First-principles data

ωB97X-D3(BJ) predicts that gaseous SbF2Br (name: bromodifluoroantimony) has a Sb–F interatomic distance (central atom to ligand) of 1.895 angstrom, an antimony–bromine distance of 2.457 angstrom, an angle between the Sb–Br and Sb–F bonds of 96 degrees and a F–Sb–F interatomic angle of 94 degrees.

ωB97X-D3(BJ) predicts that gaseous SbFBr2⁺ (doublet, cation of: dibromofluoroantimony) has an antimony–fluorine distance of 1.865 angstrom, a Sb–Br interatomic distance (central atom to ligand) of 2.529 angstrom, a Br–Sb–Br interatomic angle of 69 degrees and an angle between the Sb–Br and Sb–F bonds of 95 degrees.